Computed values

r2SCAN meta-GGA predicts that the (110) Y8Al surface (space group I4/mmm, tetragonal) (22.1 Å thick film) has a nearest-neighbor distance averaged over all atoms of 3.376 Å, a vertical distance between the film's topmost and bottommost nuclei of 19.98 Å and a minimum atomic pair distance r_min of 3.290 Å.

r2SCAN meta-GGA gives the (10-10) surface of ScAg3Zn2 (space group P63/mmc) (11.6 Å film) a nearest-neighbor distance averaged over all atoms of 2.661 Å, a vertical distance between the film's topmost and bottommost nuclei of 10.70 Å and a minimum atomic pair distance r_min of 2.529 Å.

r2SCAN meta-GGA predicts that the (11-20) BaSrCuGe surface (space group R3m, rhombohedral) (10.8 Å thick film) has a nearest-neighbor distance averaged over all atoms of 2.795 Å, a vertical distance between the film's topmost and bottommost nuclei of 9.327 Å and a minimum atomic pair distance r_min of 2.387 Å.

r2SCAN meta-GGA predicts that the (100) surface of CsCuF3 (space group P4/mbm) (12.9 Å film) has a nearest-neighbor distance averaged over all atoms of 2.093 Å, a vertical distance between the film's topmost and bottommost nuclei of 11.80 Å and a minimum atomic pair distance r_min of 1.815 Å.

r2SCAN meta-GGA predicts that the (100) surface of PdAg3 (space group Pmmn) (4.7 Å film) has a nearest-neighbor distance averaged over all atoms of 2.775 Å, a vertical distance between the film's topmost and bottommost nuclei of 2.438 Å and a minimum atomic pair distance r_min of 2.773 Å.

r2SCAN meta-GGA gives the (11-20) PdAuSnSb surface (space group P3m1, trigonal) (6.3 Å thick film) a nearest-neighbor distance averaged over all atoms of 2.688 Å, a vertical distance between the film's topmost and bottommost nuclei of 4.387 Å and a minimum atomic pair distance r_min of 2.619 Å.

r2SCAN meta-GGA gives the (11-20) Sc4IrCoNi2 surface (space group R-3m, rhombohedral) (6.6 Å thick film) a nearest-neighbor distance averaged over all atoms of 2.633 Å, a vertical distance between the film's topmost and bottommost nuclei of 4.526 Å and a minimum atomic pair distance r_min of 2.532 Å.

r2SCAN meta-GGA gives the (010) dinickel silicide surface (space group Pmmn, orthorhombic) (3.8 Å thick film) a nearest-neighbor distance averaged over all atoms of 2.293 Å, a vertical distance between the film's topmost and bottommost nuclei of 2.146 Å and a minimum atomic pair distance r_min of 2.288 Å.

DFT (PBEsol) gives the (110) RuSn4 surface (space group Ccce, orthorhombic) (5.5 Å thick film) a nearest-neighbor distance averaged over all atoms of 2.646 Å, a vertical distance between the film's topmost and bottommost nuclei of 3.753 Å and a minimum atomic pair distance r_min of 2.585 Å.

r2SCAN meta-GGA predicts that the (010) Ca3Ni2Sn4 surface (space group C2/m, monoclinic) (4.6 Å thick film) has a nearest-neighbor distance averaged over all atoms of 2.631 Å, a vertical distance between the film's topmost and bottommost nuclei of 2.951 Å and a minimum atomic pair distance r_min of 2.444 Å.

rVV10 predicts that an isolated sheet of VSn2S2Se4 (space group Cm, monoclinic) (2 layers thick) has a nearest-neighbor distance averaged over all atoms of 2.562 Å, a distance between the outermost atomic planes of 9.571 Å and a mean interlayer d-spacing of 5.938 Å.

DFT (PBEsol) predicts that the (100) CaAg2Ga2 surface (space group P4/nmm, tetragonal) (4.3 Å thick film) has a nearest-neighbor distance averaged over all atoms of 2.697 Å, a vertical distance between the film's topmost and bottommost nuclei of 2.456 Å and a minimum atomic pair distance r_min of 2.575 Å.